Computed values

Formula	Space group	System	Method	Computed band gap [eV]
NaTaS₃	Cc	at 2 gigapascals	PBE0@PBE	1.43
WMo3Te8	Pmm2	-	rev-vdW-DF2	0.73
InGa₃Al₂P₆	Pm	uniaxially strained by +1% along [010]	HSE06@PBE	2.24
Au₃In₂Ag	C2/m	at 6 gigapascals	r²SCAN	0.00
TiGeO4	Cmmm	-	HSEsol	2.74
Ta2Si3C5	I-4m2	+0.8% biaxial strain in the (001) plane	GGA-PBEsol	0.00
Ge₃Si₃N₈	R3	-	RPBE	2.96
AlB₅N₆	P-6m2	-	HSE	4.94